Computed values

Compound & Symmetry & Theory & Remark & ΔH$_{f}$ [eV atom⁻¹] \\
\hline
ScNiMg & No. 189 & LDA & doubtful: it includes the strain energy of another functional's geometry & -0.2 \\
Zr$_{2}$ZnGa$_{5}$ & No. 65 & PBEsol & - & -0.4 \\
HfZrTiTe$_{5}$S & No. 1 & optB86b-vdW & doubtful: it includes the strain energy of another functional's geometry & -0.9 \\
Zn3CdAl4As4O4 & P1 & r²SCAN & - & -1.1 \\
Li$_{2}$InAlSe$_{4}$ & No. 82 & r²SCAN+D3(BJ) & - & -1.2 \\
palladous sulfate & No. 15 & LDA & doubtful: it includes the strain energy of another functional's geometry & -1.3 \\
Cd$_{3}$ZnSeTe$_{3}$ & No. 160 & r²SCAN & - & -0.6 \\
Pt$_{2}$CuAu & No. 139 & PBEsol & - & 0.0 \\
Ba$_{2}$SiF$_{8}$ & No. 12 & PBEsol+D3 & - & -3.7 \\
RaS$_{2}$ & No. 15 & PBEsol & - & -1.4 \\
YAuCu & No. 107 & HSE06 & - & -0.6 \\
YAgSeS & No. 8 & revTPSS & doubtful: it includes the strain energy of another functional's geometry & -1.3 \\